DFT results

[r2SCAN-D4//ωB97X-D3(BJ)] the gas-phase dissociative electron attachment e⁻ + Ru(CO)4(NMe3) → Ru(CO)4⁻ + NMe3 (remark: not checked against measurements): thermochemical threshold E_th(0 K) = -1.02 eV